Simulation summary

At the ωB97X-D3(BJ) level, gaseous ZrF4(PMe3)⁺ (doublet, cation of: tetrafluoro(trimethylphosphine)zirconium) shows a maximum F-Zr-P angle of 180 deg.